EAM (force field) predicts that ZrTiAl6 (space group P4/nmm) (2 + 2 superlattice) has a VRH shear modulus G of 11.83 GPa, a VRH Young's modulus of 33.42 GPa, a ν_VRH of 0.413, a longitudinal sound velocity v_l (polycrystalline) of 4.755 km s⁻¹, a transverse sound velocity v_t of the polycrystalline aggregate of 1.829 km s⁻¹ and a θ_D from elastic constants of 237.1 K. HSE06 hybrid DFT gives orthorhombic CuLiSr2P2 (space group Pmm2) ((2,2) superlattice) a VRH shear modulus G of 39.03 GPa, a VRH Young's modulus of 94.64 GPa, a ν_VRH of 0.212, a longitudinal sound velocity v_l (polycrystalline) of 5.210 km s⁻¹, a transverse sound velocity v_t of the polycrystalline aggregate of 3.148 km s⁻¹ and a θ_D from elastic constants of 371.9 K. PET-OMat-S (machine-learned potential) predicts that tetragonal Co2WNbTa2Ti2 (space group P-4m2) ((1,1) superlattice) has a VRH shear modulus G of 67.39 GPa, a VRH Young's modulus of 180.0 GPa, a ν_VRH of 0.335, a longitudinal sound velocity v_l (polycrystalline) of 4.865 km s⁻¹, a transverse sound velocity v_t of the polycrystalline aggregate of 2.422 km s⁻¹ and a θ_D from elastic constants of 325.2 K. PET-OMAD-S (machine-learned potential) gives trigonal TaZrC2 (space group P-3m1) ((3,3) superlattice) a VRH shear modulus G of 168.9 GPa, a VRH Young's modulus of 416.1 GPa, a ν_VRH of 0.232, a longitudinal sound velocity v_l (polycrystalline) of 6.798 km s⁻¹, a transverse sound velocity v_t of the polycrystalline aggregate of 4.018 km s⁻¹ and a θ_D from elastic constants of 582.9 K.